Computed values

Compound  Symmetry  System  Theory  Remark  Result
amorphous InGaZnO4 (a-InGaZnO4)  -  O atom (neighbours Ga at 1.89 Å (which has 4 O), Zn at 1.98 Å (4 O), Zn at 2.07 Å (4 O), In at 2.24 Å (5 O); 3.23 Å from the defect) at an O vacancy (charge +2; the missing O was bonded to 1 In, 1 Ga and 1 Zn; nearest metals Zn at 2.0 Å, Ga at 2.3 Å, In at 2.5 Å, Ga at 3.1 Å and Ga at 3.3 Å), 1 eV broadening, energy scale calibrated to ZnO's measured peak  r2SCAN with half a core hole  not checked against measurements; a learned potential made the glass  O K-edge XANES peak height (absolute cross section, peak 1 of 3) 1.24 Mb; maximum cross-section σ_max of O K-edge absorption peak 2 of 3 1.22 Mb; peak absorption cross section σ_peak at the oxygen K edge (3rd peak out of 3) 0.59 Mb
O on an outer site of S in free-standing monolayer TiS3  -  -  HSE06  such sites, shapes and spins missed their lab check  total spin magnetization for charge state 0 0.0 μB; d_NN(O–S), q = 0 1.67 Å; Bader charge of the O atom in charge state 0 -1.13 e; total spin magnetization for charge state -2 0.0 μB; d_NN(O–Ti), q = -2 1.86 Å; Bader charge of the O atom in charge state -2 -1.08 e
a-In-Ga-Zn-O (In:Ga:Zn = 4:1:1) containing an Cl_i defect  -  at a site where it rests at charge -1 as a chloride ion, with Cl bonded to Ga at 2.57 Å, Zn at 2.72 Å, Zn at 2.82 Å, In at 2.82 Å, Fermi level at the conduction band minimum, against ½Cl2  HSE06  a learned potential made the glass; not checked against measurements; one site in one model  formation energy at charge -1 -0.58 eV
wurtzite Al0.83Sc0.17N doped with 16.7% Ga on the cation sites  -  stress-free, one quasi-random Al32Sc8Ga8N48 cell, single domain  LDA  not checked against measurements  elastic constant C11 339 GPa; elastic constant C12 150 GPa; elastic constant C13 128 GPa; elastic constant C33 286 GPa; elastic constant C44 99 GPa
antipolar Pbca-ZrO2 with 18.8% of the host cations replaced by dysprosium and 4.69% of the oxygen sites left vacant to compensate  -  stress-free, one quasi-random Zr26Dy6O61 cell  r2SCAN+rVV10  the antipolar phase is strongly distorted; a more distorted form of the stress-free antipolar phase is lower  Q_Bader(Dy), mean 2.20 e; Q_Bader(Zr), mean 2.68 e; Q_Bader(O), mean -1.36 e
inward hopping of N at the Cu (111) facet  -  2.0 N atoms/nm², from its most stable site on the surface to that up to 2.15 Å deep  RPBE + harmonic transition-state theory on rescaled rev-vdW-DF2 geometries and vibrations  -  rate constant at 200 °C expressed as log₁₀(k/s⁻¹) 6.4; rate constant at 300 °C expressed as log₁₀(k/s⁻¹) 7.6; rate constant at 400 °C expressed as log₁₀(k/s⁻¹) 8.4
amorphous Si3N4 film surface with NH2 and NH site densities of 4.3 and 4.3 nm⁻², respectively  -  reaction [C4H6O2]H* + RuO4 → [C4H6O2]ORuO2(OH)* at a full inhibitor layer of butanoic acid (bound by nPrCOOH + NH2* → C4H7O2* + NH3; 4.3 per nm²), less one molecule per cell,, 1.16 nm² cell  optB88-vdW//r2SCAN+rVV10  not checked against measurements; its edge-sharing tetrahedra may be unusually reactive; one patch of a glass that a learned potential made; the slab has a lower form  apparent activation energy relative to the separated reactants 0.57 eV; E_TS − E_IS, with the adsorbed state as initial state (IS) 1.12 eV; energy change of reaction from isolated reactants to adsorbed products -0.86 eV
α-quartz SiO2  P3221  vacancy of Si next to interstitial H, charge -2, spin 1/2, about C1 symmetry, nucleus: Si with 4 O at 1.58 to 1.64 Å, 3.71 Å from the atom with the most spin  HSE06  the isotropic part lacks core polarization  ²⁹Si HFC A_xx (principal value of smallest magnitude) -11.8 MHz; middle principal silicon-29 HFC value by magnitude -12.2 MHz; largest-magnitude principal value of the ²⁹Si hyperfine tensor -16.8 MHz
hydroxylated m-ZrO2(-111) slab with 4.5 bridge-bonded OH per nm² of surface  -  C atom (in C6H18N3O3Zr; bonded to 3 H and N; one of 5 alike) of the adsorbed product of the step O-Zr(NMe2)3* + O3 → O-Zr(NMe2)2(NMeCH2-OOOH)* (earlier: Zr(NMe2)4 binds at O-H and loses NMe2 as HNMe2), coverage 0.75 per nm²  PBEsol ΔSCF on r2SCAN+rVV10 geometries  not checked against measurements; the product may have lower forms  C 1s core-level shift relative to C bonded to 3 H and N in gas-phase Zr(NMe2)4 -0.52 eV
amorphous In-Ga-Zn oxide (In:Ga:Zn = 1:3:6)  -  In atom (neighbours O at 2.01, 2.12, 2.17, 2.40 and 2.51 Å; nearest metal Zn at 3.13 Å; 2.28 Å from the defect) at an O vacancy (charge +2; the missing O was bonded to 1 In and 2 Zn; nearest metals In at 2.3 Å, Zn at 2.6 Å, Zn at 2.9 Å, Zn at 2.9 Å and Zn at 3.1 Å)  LAK ΔSCF on r2SCAN geometries  not checked against measurements; a learned potential made the glass; without the cell's charged background, about 0.2 eV higher per unit of positive charge  ΔBE(In 3d) relative to the In mean in the defect-free film 0.69 eV
surface reaction hfac(ads) + H2O(ads) → Hhfac(ads) + OH(ads) on Ir(111)  -  Hhfac: hexafluoroacetylacetone (enol), hfac: hexafluoroacetylacetonate  rev-vdW-DF2  not checked against measurements  Δ_rE for separately adsorbed species 0.20 eV
an adlayer of CoCp on Co(0001)  -  1.33 nm² cell  optB88-vdW//rev-vdW-DF2  not checked against measurements  average formation energy per adsorbate with respect to solid Co, CH4 gas and H2 gas, 0.8 adsorbates/nm² 5.13 eV; average formation energy per adsorbate with respect to solid Co, CH4 gas and H2 gas, 1.5 adsorbates/nm² 5.16 eV; average formation energy per adsorbate with respect to solid Co, CH4 gas and H2 gas, 2.3 adsorbates/nm² 5.13 eV; average formation energy per adsorbate with respect to solid Co, CH4 gas and H2 gas, 3.0 adsorbates/nm² 5.19 eV; average formation energy per adsorbate with respect to solid Co, CH4 gas and H2 gas, 4.5 adsorbates/nm² 5.76 eV; average formation energy per adsorbate with respect to solid Co, CH4 gas and H2 gas, 5.3 adsorbates/nm² 5.97 eV